Calculated properties

Q: What does r2SCAN meta-GGA give for a suspended (110)-oriented film, 2.27 nm in thickness, of ruthenium monosilicide [Pm-3m] (11-layer slab) (remark: this method missed its lab check on elements' work functions)?
A: The work function is 4.98 eV.

Q: What does RPBE//r2SCAN+rVV10 give for ZrN (100) surface, bare before adsorption, with 2.4 × 10¹⁴ S atoms/cm² adsorbed (0.84 nm^2 surface supercell)?
A: The work function is 4.60 eV and the change in work function from the unmodified surface is 2.47 eV.

Task: estimate the PBEsol on rescaled r2SCAN geometries result for a free-standing 1.06 nm thick (100) film of TiN [Fm-3m] (5 atomic layers, with 5.6 Cl atoms/nm² adsorbed in an ordered layer on the top face) (remark: this method missed its lab check on elements' work functions).
Answer: work function (mean of the top and bottom faces) 4.28 eV

Task: estimate the r2SCAN on rescaled PBEsol geometries result for a suspended (111)-oriented film, 0.68 nm in thickness, of platinum [Fm-3m] (3 atomic layers thick, top surface covered by an ordered nitrogen overlayer at 7.5 atoms nm⁻²) (remark: this method missed its lab check on elements' work functions).
Answer: work function (mean of the top and bottom faces) 6.15 eV